First-principles data

PBEsol ΔSCF on r²SCAN geometries gives the gallium-nitrogen pair (Ga_Al–Nᵢ) in wurtzite AlN (charge +3, atom: Ga with 3 N at 1.86 to 1.87 Å, part of the defect) (remark: such values missed their lab check, which had only other elements) a core-level Ga 2p binding-energy shift (relative to Ga on Al's site at charge 0) of 2.22 eV.
LAK ΔSCF on r²SCAN geometries predicts that a Ga atom (neighbours O at 1.81, 1.86, 1.91, 2.07 and 2.15 Å; nearest metal Ga at 2.79 Å; 2.67 Å from the defect) at interstitial H (charge +1; as a hydroxyl; nearest metals Zn at 2.5 Å, Zn at 2.5 Å, Ga at 2.7 Å, Zn at 2.9 Å and Zn at 3.3 Å) in amorphous oxide of Ga and Zn in the atomic ratio 1:5 (remark: not checked against measurements; a learned potential made the glass; without the cell's charged background, about 0.2 eV higher per unit of positive charge) has a core-level Ga 2p binding-energy shift (relative to its element's mean in the defect-free film) of 0.63 eV.
LAK ΔSCF on r²SCAN geometries gives a Ga atom (neighbours O at 1.83, 1.85 and 1.86 Å; H at 1.71 Å; nearest metal In at 3.04 Å; 1.71 Å from the defect) at an O vacancy holding one H (charge +1; as H on metal; the missing O was bonded to 2 Ga and 1 Zn; nearest metals Ga at 1.9 Å, Ga at 1.9 Å, Zn at 2.3 Å, Zn at 3.6 Å and Zn at 3.7 Å) in In-Ga-Zn oxide (amorphous, 1:4:1 metal atomic ratio) (remark: not checked against measurements; a learned potential made the glass; without the cell's charged background, about 0.2 eV higher per unit of positive charge) a core-level Ga 2p binding-energy shift (relative to its element's mean in the defect-free film) of 0.55 eV.
HSE06 ΔSCF on r²SCAN geometries predicts that the nearest metal to an H on metal at an O vacancy holding two H (charge +2) in amorphous In-Ga oxide (In:Ga = 1:5) (remark: not checked against measurements; a learned potential made the glass; without the cell's charged background, about 0.2 eV higher per unit of positive charge; some sites include a lasting rearrangement of the glass) has a core-level Ga 2p binding-energy shift (relative to its element's mean in the defect-free film, mean over 9 sites where that is Ga) of 0.23 eV, a core-level Ga 2p binding-energy shift (relative to its element's mean in the defect-free film, lowest of 9 sites where that is Ga) of -0.12 eV, a core-level Ga 2p binding-energy shift (relative to its element's mean in the defect-free film, highest of 9 sites where that is Ga) of 0.58 eV, a core-level Ga 2p binding-energy shift (relative to its element's mean in the defect-free film, mean over the 4 sites where it's bonded to 3 O and 1 H) of 0.37 eV and a core-level Ga 2p binding-energy shift (relative to its element's mean in the defect-free film, mean over the 5 sites where it's bonded to 4 O and 1 H) of 0.12 eV.
r²SCAN ΔSCF on HSE06 geometries predicts that a Ga atom (bonded to 4 O at 1.85 to 1.97 Å; 3.0 Å from the defect's centre; 0.1 Å into the amorphous Al2O3 from the interface) at an O vacancy (charge +2; 1.9 Å into the amorphous Al2O3 from the interface) in a stack of amorphous Al₂O₃/amorphous InGa₃Zn₂O₈ heterostructure (remark: atoms' shifts narrowly missed their lab check; one small model of the interface; includes this model's interface dipole) has a core-level Ga 2p binding-energy shift (relative to the mean line inside the amorphous InGa3Zn2O8 without the defect) of 1.23 eV.
PBEsol ΔSCF on HSE06 geometries gives a Ga atom (bonded to 1 O at 1.83 Å and 2 As at 2.40 to 2.49 Å; 0.0 Å from the defect's centre; 0.8 Å into the In0.5Ga0.5As from the interface) at a Ga dangling bond (backed by two As and one O) (charge +1; 0.8 Å into the In0.5Ga0.5As from the interface) in a stack of Al2O3 on cation-terminated In0.5Ga0.5As(001) (remark: atoms' shifts narrowly missed their lab check; one small model of the interface; the alloy is an ordered stand-in) a core-level Ga 2p binding-energy shift (relative to the same atom without the defect) of 0.92 eV, an initial-state part of the Ga 2p shift (relative to the same atom without the defect) of 1.15 eV and a final-state (screening) part of the Ga 2p shift (relative to the same atom without the defect) of -0.23 eV.
HSE06 ΔSCF on r²SCAN geometries gives a Ga atom (neighbours O at 1.83, 1.91 and 2.02 Å; H at 1.55 Å; nearest metal Ga at 2.92 Å; 1.55 Å from the defect) at an O vacancy holding two H (charge 0; as two H on metals; the missing O was bonded to 3 Ga; nearest metals Ga at 1.9 Å, Ga at 2.3 Å, Ga at 2.7 Å, Ga at 3.0 Å and Ga at 3.3 Å) in amorphous oxide of In and Ga in the atomic ratio 1:2 (remark: not checked against measurements; a learned potential made the glass; includes a lasting rearrangement of the glass) a core-level Ga 2p binding-energy shift (relative to its element's mean in the defect-free film) of -0.26 eV.
HSE06 ΔSCF on r²SCAN geometries predicts that a Ga atom (neighbours O at 1.82, 1.84, 1.87 and 1.89 Å; nearest metal Zn at 2.81 Å; 2.32 Å from the defect) at interstitial H (charge +1; as a hydroxyl; nearest metals Ga at 2.3 Å, Zn at 2.4 Å, Zn at 2.4 Å, Ga at 2.7 Å and Zn at 2.7 Å) in In-Ga-Zn oxide (amorphous, 1:3:2 metal atomic ratio) (remark: not checked against measurements; a learned potential made the glass; without the cell's charged background, about 0.2 eV higher per unit of positive charge) has a core-level Ga 2p binding-energy shift (relative to its element's mean in the defect-free film) of -0.04 eV.
HSE06 ΔSCF gives a Ga atom (bonded to 1 H at 1.90 Å and 4 N at 1.93 to 2.02 Å; bonded to the added H; 3.3 Å into the Al0.25Ga0.75N from the interface at the metal face (0001) of Al0.25Ga0.75N) at interstitial H (charge -1; 2.6 Å into the Al0.25Ga0.75N from the interface at the metal face (0001) of Al0.25Ga0.75N) in a stack of Si₃N₄ on polar Al₀.₂₅Ga₀.₇₅N surfaces (remark: atoms' shifts narrowly missed their lab check; one small model of the interface) a core-level Ga 2p binding-energy shift (relative to the mean line inside the Al0.25Ga0.75N without the defect) of -0.85 eV.
r²SCAN ΔSCF predicts that a Ga atom (neighbours O at 1.86, 1.86, 1.87 and 1.90 Å; nearest metal Zn at 2.76 Å; 1.98 Å from the defect) at an O vacancy (charge +2; the missing O was bonded to 2 Ga and 1 Zn; nearest metals Ga at 2.0 Å, Zn at 2.5 Å, Zn at 3.1 Å, Ga at 3.2 Å and Zn at 3.4 Å) in amorphous In-Ga-Zn oxide (In:Ga:Zn = 1:3:6) (remark: not checked against measurements; a learned potential made the glass; includes a lasting rearrangement of the glass; without the cell's charged background, about 0.2 eV higher per unit of positive charge) has a core-level Ga 2p binding-energy shift (relative to its element's mean in the defect-free film) of 0.59 eV.
LAK ΔSCF on r²SCAN geometries predicts that the nearest metal to an H on metal at an O vacancy holding one H (charge -1; with two electrons trapped on metals) in amorphous In-Ga-Zn oxide (In:Ga:Zn = 1:1:2) (remark: not checked against measurements; a learned potential made the glass; without the cell's charged background, about 0.2 eV higher per unit of positive charge; most sites may ionize in a larger cell; some sites include a lasting rearrangement of the glass; most sites are probably less stable than at charge +1) has a core-level Ga 2p binding-energy shift (relative to its element's mean in the defect-free film, mean over 10 sites where that is Ga) of -0.06 eV, a core-level Ga 2p binding-energy shift (relative to its element's mean in the defect-free film, lowest of 10 sites where that is Ga) of -0.29 eV and a core-level Ga 2p binding-energy shift (relative to its element's mean in the defect-free film, highest of 10 sites where that is Ga) of 0.39 eV.
HSE06 ΔSCF on r²SCAN geometries gives a Ga atom (with a share of the trapped electrons; neighbours O at 1.85, 1.90 and 1.93 Å; nearest metal Ga at 2.44 Å; 1.69 Å from the defect) at an O vacancy (charge 0; the missing O was bonded to 1 In and 2 Ga; nearest metals Ga at 1.7 Å, Ga at 1.8 Å, In at 2.6 Å, In at 3.2 Å and Zn at 3.5 Å) in In-Ga-Zn oxide (amorphous, 2:3:1 metal atomic ratio) (remark: not checked against measurements; a learned potential made the glass) a core-level Ga 2p binding-energy shift (relative to its element's mean in the defect-free film) of -0.16 eV.